Computed values

1. Ge–Te bond cleavage in GeH2(OH)-TeGeH3 (a cluster model of GeTe) by OH⁻ in aqueous solution, with 3 extra water molecules treated explicitly, 1 mol L⁻¹ etchant, direct pathway involving no adduct: ωB97M-V/C-PCM//B3LYP-D4 (remark: this method missed its lab check) Gibbs free energy of association of the separated reactants into the reactant complex at 25 °C 4.6 kJ/mol, free-energy barrier from the separated reactants for Ge–O bond formation and Ge–Te bond cleavage at 25 °C 34.4 kJ/mol, ΔGPC relative to isolated reactants (T = 25 °C) -36.2 kJ/mol
2. attack of HCl(aq) that breaks the Si–N bond of Si(NHSiH3)2(OH)-NHSiH3 (a cluster representing silicon nitride), associative route in 1 M pre-associated etchant with 3 extra explicit solvent waters: LC-ωPBE-D3(BJ)/SMD//B3LYP-D4 (remark: this method missed its lab check) Gibbs free energy of association of the separated reactants into the reactant complex at 25 °C 3.5 kJ/mol, free energy of the Si–Cl bond-forming transition state TS1 relative to the isolated reactants at 25 °C 42.1 kJ/mol, relative Gibbs energy of the intermediate adduct (25 °C, separated reactants taken as zero) 34.3 kJ/mol, Gibbs free energy of TS2 (Si–N bond cleavage) relative to the separated reactants at 25 °C 47.1 kJ/mol, ΔGPC relative to isolated reactants (T = 25 °C) 15.0 kJ/mol